First-principles data

formula & space group & system & theory & result & measured \\
\hline
Y$_{2}$ScAlO$_{6}$ & No. 187 & +1% biaxial strain in the (0001) plane, other dimensions held & DFT (r2SCAN) & calculated energy gap 3.6 eV & - \\
Bi$_{2}$SeTe$_{2}$ & No. 160 & - & DFT (r2SCAN) & calculated energy gap 0.8 eV & Bi2SeTe2 (R-3m): band gap 0.3 eV (n-type) \\
alpha-Bi2SeO5 & Aem2 & -4.5% biaxial strain in the (100) plane, other dimensions held & r2SCAN+D3(BJ) & electron effective mass 0.70 m0 & - \\
WMoS$_{3}$Se & No. 8 & -1% biaxial strain in the (100) plane & PET-MAD-S 1.6+D3(BJ) (machine-learned potential) & atomic volume 18 Å3/atom & - \\